First-principles data

DFT-HSE06 run on Hg2GeO4 (Pnma) finished: minimum vertical separation between the two lowest conduction bands near the CBM (HSE06, up to 5 eV) = 1.76 eV
DFT-HSE06 run on tetragonal Ruddlesden-Popper Sr3Hf2O7 finished: minimum vertical separation between the two lowest conduction bands near the CBM (HSE06, up to 5 eV) = 0.22 eV